Simulation summary

Cr1 Ir2 Ru1 (P4/mmm); r2SCAN + spin-orbit coupling; anisotropy constant K -6.41 MJ/m³; MAE -2.2 meV per magnetic atom
Fe2CoNi5 (Pbam); r2SCAN + spin-orbit coupling; anisotropy constant K 0.042 MJ/m³; MAE 0.0029 meV per magnetic atom
Au1 Pt6 V1 (P4/mmm); r2SCAN + spin-orbit coupling; anisotropy constant K -0.25 MJ/m³; MAE -0.19 meV per magnetic atom
Cr1 F8 Mn2 Na1 (Cmmm); r2SCAN + spin-orbit coupling; anisotropy constant K 0.067 MJ/m³; MAE 0.021 meV per magnetic atom
Fe3 Mn1 Si4 (R3); r2SCAN + spin-orbit coupling; anisotropy constant K 0.27 MJ/m³; MAE 0.037 meV per magnetic atom; μ₀H_K 0.99 T; magnetic hardness parameter κ 0.86; theoretical maximum energy product 91 kJ/m³
V2Ni3Rh4 (C2/m); r2SCAN + spin-orbit coupling; anisotropy constant K 0.14 MJ/m³; MAE 0.020 meV per magnetic atom
Ca1 Mn4 Si4 Zr1 (P4/mmm); r2SCAN + spin-orbit coupling; anisotropy constant K 1.08 MJ/m³; MAE 0.26 meV per magnetic atom
Al2 Ir1 Mn2 Rh1 Ti2 (P$\bar{4}$m2); r2SCAN + spin-orbit coupling; anisotropy constant K 0.39 MJ/m³; MAE 0.27 meV per magnetic atom
Cu3 Ni7 (C2/m); r2SCAN + spin-orbit coupling; anisotropy constant K 0.061 MJ/m³; MAE 0.0058 meV per magnetic atom
Gd2VO4(AsO4) (I-4m2); r2SCAN + spin-orbit coupling; anisotropy constant K 0.21 MJ/m³; MAE 0.11 meV per magnetic atom
Fe1 In3 Rh4 (P4/mmm); r2SCAN + spin-orbit coupling; anisotropy constant K 0.16 MJ/m³; MAE 0.13 meV per magnetic atom
Co2 Ru1 Sc4 (R$\bar{3}$m); r2SCAN + spin-orbit coupling; anisotropy constant K 0.15 MJ/m³; MAE 0.055 meV per magnetic atom
Fe2 Ru1 Ta1 (P4mm); r2SCAN + spin-orbit coupling; anisotropy constant K -1.91 MJ/m³; MAE -0.33 meV per magnetic atom
Ni3 S4 Ti1 (P$\bar{4}$3m); r2SCAN + spin-orbit coupling; anisotropy constant K 0.18 MJ/m³; MAE 0.057 meV per magnetic atom
Cr3 N1 (C222$_1$); r2SCAN + spin-orbit coupling; anisotropy constant K 0.39 MJ/m³; MAE 0.037 meV per magnetic atom
TaNbVO6 (P-31c); r2SCAN + spin-orbit coupling; anisotropy constant K 0.0079 MJ/m³; MAE 0.0049 meV per magnetic atom
Al1 F5 Mn1 (C2/c); r2SCAN + spin-orbit coupling; anisotropy constant K 0.016 MJ/m³; MAE 0.0084 meV per magnetic atom
Mn5Se8 (P-3m1); r2SCAN + spin-orbit coupling; anisotropy constant K 0.083 MJ/m³; MAE 0.029 meV per magnetic atom; μ₀H_K 0.26 T; magnetic hardness parameter κ 0.41; theoretical maximum energy product 110 kJ/m³
Al5 Co2 Zr1 (I4/mmm); r2SCAN + spin-orbit coupling; anisotropy constant K -0.035 MJ/m³
Hf1 Ni9 Zn2 (P4/mmm); r2SCAN + spin-orbit coupling; anisotropy constant K 0.14 MJ/m³; MAE 0.015 meV per magnetic atom; μ₀H_K 1.5 T; magnetic hardness parameter κ 1.77; theoretical maximum energy product 11 kJ/m³
C36 TiCo$_2$ (P6$_3$/mmc); r2SCAN + spin-orbit coupling; anisotropy constant K 0.11 MJ/m³; MAE 0.012 meV per magnetic atom; μ₀H_K 0.43 T; magnetic hardness parameter κ 0.58; theoretical maximum energy product 78 kJ/m³
V6PdSn (Pm-3); r2SCAN + spin-orbit coupling; anisotropy constant K -0.21 MJ/m³; MAE -0.026 meV per magnetic atom
Fe3 Ti5 (P4/mmm); r2SCAN + spin-orbit coupling; anisotropy constant K -0.0037 MJ/m³; MAE -0.0025 meV per magnetic atom
Co1 Fe1 Sc1 Zr1 (P4mm); r2SCAN + spin-orbit coupling; anisotropy constant K -0.32 MJ/m³; MAE -0.063 meV per magnetic atom
Co8 Nb3 Zr1 (P3m1); r2SCAN + spin-orbit coupling; anisotropy constant K -0.28 MJ/m³; MAE -0.035 meV per magnetic atom
As1 Fe1 Se1 (Pmn2$_1$); r2SCAN + spin-orbit coupling; anisotropy constant K 0.29 MJ/m³; MAE 0.090 meV per magnetic atom
Fe2Co3Zn (Cmmm); r2SCAN + spin-orbit coupling; anisotropy constant K 0.16 MJ/m³; MAE 0.014 meV per magnetic atom; μ₀H_K 0.23 T; magnetic hardness parameter κ 0.25; theoretical maximum energy product 287 kJ/m³
Co2 Ir1 Sc4 (R$\bar{3}$m); r2SCAN + spin-orbit coupling; anisotropy constant K 1.43 MJ/m³; MAE 0.55 meV per magnetic atom
Fe2 Ge3 Y3 (Cmcm); r2SCAN + spin-orbit coupling; anisotropy constant K 0.094 MJ/m³; MAE 0.046 meV per magnetic atom
Mn3 Zn7 (C2/m); r2SCAN + spin-orbit coupling; anisotropy constant K 0.080 MJ/m³; MAE 0.023 meV per magnetic atom; μ₀H_K 0.23 T; magnetic hardness parameter κ 0.36; theoretical maximum energy product 119 kJ/m³
Hf2ZrMn9 (R-3m); r2SCAN + spin-orbit coupling; anisotropy constant K 0.11 MJ/m³; MAE 0.014 meV per magnetic atom
In1 La2 Ni16 (R3m); r2SCAN + spin-orbit coupling; anisotropy constant K 0.43 MJ/m³; MAE 0.042 meV per magnetic atom; μ₀H_K 3.7 T; magnetic hardness parameter κ 2.52; theoretical maximum energy product 17 kJ/m³